Computed values

We ran B3LYP-D4/C-PCM on the aqueous cleavage of the B-O bond of B(OH)2-OSi(OH)3 (a cluster model of borosilicate glass) by HO2⁻ (keeping its O-O bond) (3 additional explicit water molecules, 1 M etchant, associative mechanism) (remark: this method missed its lab check) and found that its Gibbs free energy increase at 25 °C between the two points that define the ωB97M-V barrier is 50.0 kJ mol⁻¹.

When an isolated neutral Na–Hg atom pair (lowest-energy state found, with respect to the isolated atoms) is calculated with scalar-relativistic Hartree-Fock (remark: not checked against measurements), the energy relative to the separated atoms at R = 0.6 Å is 746.9 eV, the energy relative to the separated atoms at R = 0.7 Å is 442.1 eV, the energy relative to the separated atoms at R = 0.8 Å is 274.3 eV, the energy relative to the separated atoms at R = 0.9 Å is 176.4 eV, the energy relative to the separated atoms at R = 1 Å is 115.7 eV and the energy relative to the separated atoms at R = 1.1 Å is 76.44 eV.

When MoO2Cl2 adsorbed on the clean Al(111) surface (undissociated, 0.91 molecules/nm²) is calculated with r2SCAN+rVV10 (remark: partly dissociated, with a bond stretched by over 18%; at best metastable, as a reacted form is lower in r2SCAN+rVV10), the work function change upon adsorption is 0.61 eV.

We ran transition-state theory on rev-vdW-DF2//r2SCAN+rVV10 on the reaction O-[C3H9Si]* + AlCl3 → O-AlCl2* + [C3H9Si]Cl at a full inhibitor layer of (dimethylamino)trimethylsilane (bound by SiMe3(NMe2) + H* → SiC3H9* + C2H7N; 2.8 per nm²) on a-SiO2 (4.1 OH/nm²) (lateral cell area 1.45 nm², under 10 Pa of gas) (remark: not checked against measurements; one patch of a glass that a learned potential made; the slab has a lower form; with estimated vibrations) and found that its Arrhenius Ea of the reaction from the adsorbed state at 250 °C is 1.21 eV, its log10 of the rate constant from the adsorbed state in s⁻¹ at 250 °C is 1.0, its log10(k_−1/s⁻¹) for the reverse step at 250 °C is 6.3 and its log10 of the probability of reaction per gas-surface collision at 250 °C is -9.9.

When gaseous MgCpH (name: (cyclopentadienyl)hydridomagnesium) is calculated with PBE0-D3(BJ)//ωB97X-D3(BJ) (remark: not checked against measurements), the VIE is 8.94 eV and the adiabatic ionization potential is 8.49 eV.

When the gas-phase reaction Co(hfac)3 → Co(hfac)2 + hfac (hfac: hexafluoroacetylacetonato) is calculated with ωB97M(2)//PBE0-D3(BJ) (remark: not checked against measurements; the functionals disagree widely), the bond strength as the dissociation enthalpy at T = 298 K is 273.7 kJ mol⁻¹.

When the gas-phase ion-pair formation e⁻ + Rh(acac)(cod) → Rh(acac)⁻ + cod⁺ + e⁻ (acac: acetylacetonato, cod: 1,5-cyclooctadiene) is calculated with B2GP-PLYP-D3(BJ)//ωB97X-D3(BJ) (remark: not checked against measurements; the double hybrid and the other functionals disagree; a ground state's spin is unsure), the reaction threshold energy from thermochemistry at 0 K is 12.31 eV.

When adsorbed acetylacetonate decomposing to CH3CCHC(CH3)O* + O* on an Al/Sc-terminated Al3Sc(111) slab (acac: acetylacetonate) is calculated with RPBE//rev-vdW-DF2, the forward barrier Ea,fwd, referenced to the adsorbed reactant is 0.64 eV.

When the initial uptake of Si2Cl6 after the inhibitor aniline (100 Pa; a full layer wherever it stays) on bare W(110) vs. amorphous Si3N4 (4.3 nm⁻² NH2, 4.3 nm⁻² NH) (P_prec = 10 Pa) is calculated with transition-state theory on r2SCAN+rVV10 (no better than guessing on published processes) (remark: this method missed its lab check on sticking probabilities; first steps on ideal surfaces, not a film's selectivity; one patch of a glass that a learned potential made; the limits are for a further step that takes 1 s or no time; the slab has a lower form; this approach missed its lab check on selectivity; uptake on W(110) is rough), the lower bound on the base-10 logarithm of the uptake rate on W(110) relative to Si3N4 at 550 °C is -0.1 and the orders of magnitude by which uptake on W(110) is faster than on Si3N4 at 550 °C, upper limit is 3.4.

We ran DFT-r2SCAN on wurtzite AlN with B on 8.33% of the cation sites and La on 8.33% of the cation sites (stress-free, one quasi-random Al40B4La4N48 cell) (remark: the same calculation in HSE06 missed its lab check) and found that its theoretical bandgap energy (counting any defect levels) is 3.0 eV.

We ran r2SCAN+rVV10//rev-vdW-DF2 on the dissociation of adsorbed HBr into adsorbed Br and H on W(110) (remark: the same calculation in rev-vdW-DF2 missed its lab check; the saddle is mainly another motion than the bond's breaking) and found that its forward barrier Ea,fwd, referenced to the adsorbed reactant is 0.01 eV and its saddle-point energy with respect to the gaseous reactant is -0.52 eV.

When perovskite SrTiO3 with 1 Ta for Ti and 1 N for O in 8 formula units (lowest arrangement found, stress-free, space group P1) is calculated with HSE06 on r2SCAN+rVV10 geometries (remark: not checked against measurements), the theoretical bandgap energy is 3.0 eV.